First-principles data

Formula, Theory, Remark, Energy of substitutional Si relative to the lowest-energy Si configuration there [eV], E(Si_Mo + V_Mo pair) − E(most stable Si state there) [eV], "Interstitial or interstitialcy Si defect energy, with the most stable Si state there as zero [eV]"
Si diffusion along the Σ17 (530)[001] symmetric tilt grain boundary in bcc Mo, DFT (PBEsol), the same calculation in r2SCAN missed its lab check, 0.00, 1.10, 0.29